Computed values

rhombohedral YOF [R3̄m], substitutional C impurity at the F site (CF) | DD-RSH-CAM | highest stable charge state 5 e | lowest thermodynamically stable charge state -3 e
h-BN, substitutional Li impurity at the B site (LiB) | r²SCAN+rVV10 with HSE06 band edges | highest stable charge state 0.00 e | lowest thermodynamically stable charge state -2 e
rutile SnO₂, substitutional Ge impurity at the Sn site (GeSn) | DD-RSH-CAM (remark: the carriers may be the host's own; a charge may not be stable) | highest stable charge state 2 e
ZnInGaO₄ [R3m], Li interstitial (Liᵢ) | DFT-HSE06 (remark: a lower state may be missing; this method missed its lab check) | highest stable charge state 1 e | lowest thermodynamically stable charge state 0.00 e
4H-SiC, substitutional Pt impurity at the C site (PtC), on the 2a site with 4 Si neighbours at a mean 1.89 Å | DD-RSH-CAM | highest stable charge state 2 e
alpha-SnO [P4/nmm], Al interstitial (Alᵢ) | r²SCAN+rVV10 with HSE06 band edges (remark: a lower state may be missing; a further charge may be stable; this method missed its lab check) | highest stable charge state 1 e | lowest thermodynamically stable charge state 0.00 e
ordered Sc₀.₁₂₅Al₀.₈₇₅N [Cm], substitutional Sb impurity at the Al site (SbAl), an ordered alloy, on the 2a site with 4 N neighbours at a mean 1.91 Å | DFT-HSE06 (remark: a further charge may be stable) | highest stable charge state 2 e | lowest thermodynamically stable charge state -2 e
hexagonal MoTe₂, substitutional As impurity at the Te site (AsTe) | DD-RSH-CAM (remark: a further charge may be stable; this method missed its lab check) | highest stable charge state 0.00 e | lowest thermodynamically stable charge state -1 e
YAG (Y3Al5O12) [Ia-3d], As on O's site | DD-RSH-CAM (remark: a further charge may be stable; this method missed its lab check) | highest stable charge state 5 e | lowest thermodynamically stable charge state -1 e
ferroelectric LiTaO₃, substitutional Hf impurity at the Ta site (HfTa) | DFT-HSE06 | highest stable charge state 3 e | lowest thermodynamically stable charge state -1 e
Zn on In's site in free-standing monolayer InSe | DFT-HSE06 | most positive stable charge state 1 e | minimum stable charge state -1 e
sinoite (Si₂ON₂), substitutional Au impurity at the Si site (AuSi) | DFT-HSE06 | highest stable charge state 1 e | lowest thermodynamically stable charge state -5 e
cristobalite-like GeSe2 [I-42d], Hf on Ge's site | r²SCAN+rVV10 with HSE06 band edges (remark: a further charge may be stable) | highest stable charge state 0.00 e | lowest thermodynamically stable charge state -2 e
ordered GeSe₀.₇₅S₀.₂₅ [P1̄], As interstitial (Asᵢ), an ordered alloy | DFT-HSE06 (remark: a lower state may be missing; a charge may not be stable; a further charge may be stable; this method missed its lab check) | highest stable charge state 3 e
zincblende GaP, As interstitial (Asᵢ) | DD-RSH-CAM (remark: a lower state may be missing; a charge may not be stable; a further charge may be stable; the guest may have taken a host atom's site; this method missed its lab check) | highest stable charge state 3 e
2H-WS2 [P63/mmc], Mg on W's site | DFT-HSE06 | highest stable charge state 0.00 e | lowest thermodynamically stable charge state -2 e
2H-MoS₂, substitutional Nb impurity at the Mo site (NbMo) | DD-RSH-CAM (remark: this method missed its lab check) | highest stable charge state 0.00 e | lowest thermodynamically stable charge state -1 e
cubic BAs [F-43m], Si on As's site | DFT-HSE06 (remark: not checked against measurements) | highest stable charge state 0.00 e | lowest thermodynamically stable charge state -1 e
ordered Hf₀.₅Zr₀.₅O₂ [P1̄], substitutional Bi impurity at the Zr site (BiZr), an ordered alloy | DFT-HSE06 (remark: this method missed its lab check) | highest stable charge state 1 e | lowest thermodynamically stable charge state -1 e
zincblende InAs [F4̄3m], F interstitial (Fᵢ) | r²SCAN+rVV10 with HSE06 band edges (remark: a lower state may be missing; this method missed its lab check) | highest stable charge state 0.00 e | lowest thermodynamically stable charge state -1 e
zincblende AlAs [F4̄3m], Cu interstitial (Cuᵢ) | r²SCAN with HSE06 band edges (remark: a lower state may be missing) | highest stable charge state 1 e
alpha-Ga₂O₃ [R3̄c], Li interstitial (Liᵢ) | DD-RSH-CAM (remark: a lower state may be missing; this method missed its lab check) | highest stable charge state 1 e | lowest thermodynamically stable charge state 0.00 e
2H-WSe2 [P63/mmc], interstitial Cr | DD-RSH-CAM (remark: a lower state may be missing; a charge may not be stable; this method missed its lab check) | highest stable charge state 2 e
orthorhombic GeSe, Cr interstitial (Crᵢ) | r²SCAN+rVV10 with HSE06 band edges (remark: a lower state may be missing; a further charge may be stable) | highest stable charge state 2 e | lowest thermodynamically stable charge state 0.00 e
2H-AlN, Pd interstitial (Pdᵢ) | r²SCAN with HSE06 band edges (remark: a lower state may be missing; a charge may not be stable) | highest stable charge state 4 e | lowest thermodynamically stable charge state -2 e
wurtzite CdSe [P6₃mc], H interstitial (Hᵢ) | r²SCAN+rVV10 with HSE06 band edges | highest stable charge state 1 e
zincblende Ge₀.₅Si₀.₅ [F4̄3m], substitutional Sb impurity at the Ge site (SbGe) | DD-RSH-CAM (remark: a further charge may be stable; this method missed its lab check) | highest stable charge state 1 e | lowest thermodynamically stable charge state 0.00 e
zincblende InP [F4̄3m], substitutional Bi impurity at the In site (BiIn) | DD-RSH-CAM (remark: a further charge may be stable) | highest stable charge state 2 e | lowest thermodynamically stable charge state 0.00 e
ordered In₀.₇₅Al₀.₂₅As [P4̄3m], substitutional C impurity at the Al site (CAl), an ordered alloy | r²SCAN+rVV10 with HSE06 band edges (remark: this method missed its lab check) | highest stable charge state 1 e | lowest thermodynamically stable charge state 0.00 e
hafnon (HfSiO₄), substitutional B impurity at the O site (BO) | DD-RSH-CAM (remark: a further charge may be stable) | highest stable charge state 5 e | lowest thermodynamically stable charge state -3 e
wurtzite GaN [P6₃mc], substitutional Mo impurity at the Ga site (MoGa) | r²SCAN with HSE06 band edges (remark: a further charge may be stable) | highest stable charge state 3 e | lowest thermodynamically stable charge state 0.00 e
rhombohedral GeTe, substitutional F impurity at the Te site (FTe) | DFT-HSE06 (remark: this method missed its lab check) | highest stable charge state 1 e | lowest thermodynamically stable charge state -1 e